First-principles data

formula & symmetry & theory & result \\
\hline
Mo2ReIr3 & Pmma & DFT (r2SCAN) & net magnetization 0.00 μB/atom \\
Cu₃S₃TaTe & R3m & hybrid DFT (HSE06) & calculated band-gap energy 2.51 eV \\